Calculated properties

## Sn3Ba5 (I4/mcm)
r2SCAN results
electrons per atom (filled shells, Ba 5p): 6.0
band centre from the Fermi level (filled shells, Ba 5p): -14.28 eV
electrons per atom (filled shells, Sn 5s): 1.7
band centre from the Fermi level (filled shells, Sn 5s): -6.50 eV
electrons per atom (filled shells, Sn 5p): 4.1
band centre from the Fermi level (filled shells, Sn 5p): -1.13 eV

## InIrSe3 (R-3)
r2SCAN+rVV10 results
electrons per atom (filled shells, In 5s): 1.1
band centre from the valence band top (filled shells, In 5s): -5.54 eV
electrons per atom (filled shells, In 5p): 1.6
electrons per atom (filled shells, Ir 5d): 7.7
band centre from the valence band top (filled shells, Ir 5d): -2.40 eV
electrons per atom (filled shells, Se 4p): 4.4

## CrKF6 (R-3)
r2SCAN+U results
electrons per atom (filled shells, K 3p): 6.0
band centre from the valence band top (filled shells, K 3p): -10.00 eV
electrons per atom (filled shells, Cr 3d): 3.6
band centre from the valence band top (filled shells, Cr 3d): -4.47 eV
electrons per atom (filled shells, F 2p): 5.5
band centre from the valence band top (filled shells, F 2p): -2.87 eV

## C14H10FNOS (P-1)
r2SCAN+rVV10 results
electrons per atom (filled shells, C 2p): 2.7
band centre from the valence band top (filled shells, C 2p): -5.38 eV
electrons per atom (filled shells, H 1s): 0.7
band centre from the valence band top (filled shells, H 1s): -6.20 eV
electrons per atom (filled shells, O 2p): 4.1
band centre from the valence band top (filled shells, O 2p): -5.00 eV

## BeNa2Te2 (Ibam)
r2SCAN+rVV10 results
electrons per atom (filled shells, Te 5s): 1.6
band centre from the valence band top (filled shells, Te 5s): -10.20 eV
electrons per atom (filled shells, Te 5p): 4.8
band centre from the valence band top (filled shells, Te 5p): -1.61 eV

## PaRu3Ga2 (P-3m1)
r2SCAN results
electrons per atom (filled shells, Pa 6d): 3.2
band centre from the Fermi level (filled shells, Pa 6d): -3.71 eV
electrons per atom (filled shells, Pa 5f): 1.7
band centre from the Fermi level (filled shells, Pa 5f): -2.14 eV
electrons per atom (filled shells, Ru 4d): 7.3
band centre from the Fermi level (filled shells, Ru 4d): -2.49 eV

## Sn2Pd4Ti3 (P-3m1)
r2SCAN results
electrons per atom (filled shells, Sn 5p): 3.1
band centre from the Fermi level (filled shells, Sn 5p): -3.60 eV

## Zr6C3O2N (C2/m)
r2SCAN results
electrons per atom (filled shells, N 2p): 4.2
band centre from the Fermi level (filled shells, N 2p): -4.94 eV